DFT-r2SCAN gives Sc₂HfSi₂ (P4/mbm) a permittivity at 633 nm (ε1) of 5.2 and a permittivity at 633 nm (ε2) of 16.

DFT-r2SCAN gives NdAgSn (P6₃mc) a permittivity at 633 nm (ε1) of 2.3 and a permittivity at 633 nm (ε2) of 28.

r2SCAN+rVV10 predicts that Ba₂AuGaP (P2₁/m) has a permittivity at 633 nm (ε1) of 5.3 and a permittivity at 633 nm (ε2) of 6.3.

DFT-r2SCAN predicts that SrMg₂Ge (P4/nmm) has a permittivity at 633 nm (ε1) of 12 and a permittivity at 633 nm (ε2) of 22.

DFT-r2SCAN gives LaMo₂Ge₂C (P4/mmm) a permittivity at 633 nm (ε1) of 3.5 and a permittivity at 633 nm (ε2) of 22.

DFT-r2SCAN gives Mo2Ga (I4/mmm) a permittivity at 633 nm (ε1) of 13 and a permittivity at 633 nm (ε2) of 26.

DFT-r2SCAN gives AgIn₈Bi₂ (C2/m) a permittivity at 633 nm (ε1) of -30 and a permittivity at 633 nm (ε2) of 26.

DFT-r2SCAN gives HfNi₄As₂ (P4₂/mnm) a permittivity at 633 nm (ε1) of 1.3 and a permittivity at 633 nm (ε2) of 13.

DFT-r2SCAN predicts that Au₂SiBi (R-3m) has a permittivity at 633 nm (ε1) of -25 and a permittivity at 633 nm (ε2) of 27.

DFT-r2SCAN predicts that Zr₅Sn₃O (P6₃/mcm) has a permittivity at 633 nm (ε1) of 6.4 and a permittivity at 633 nm (ε2) of 21.

DFT-r2SCAN predicts that MnFeN₂ (R3m) has a permittivity at 633 nm (ε1) of 3.4 and a permittivity at 633 nm (ε2) of 16.